silver calcium chloride (Ag2CaCl4) (space group C2/m, no. 12) | PET-OMAD-S (machine-learned potential) (remark: without LO-TO splitting) | maximum zone-center phonon frequency (no LO-TO splitting) 242 cm-1
Ga4Al3P4As3 (space group Imm2, no. 44) | PBEsol | electron effective mass m* 0.37 m_0